First-principles data

hexagonal GaHf$_3$N$_2$ [P6$_3$/mmc]; Ziman's formula (on r²SCAN's electron-phonon coupling, with PBEsol's spin-orbit correction); temperature coefficient of the phonon-limited resistivity at room temperature (r2SCAN, with any spin-orbit correction) 0.397 % per K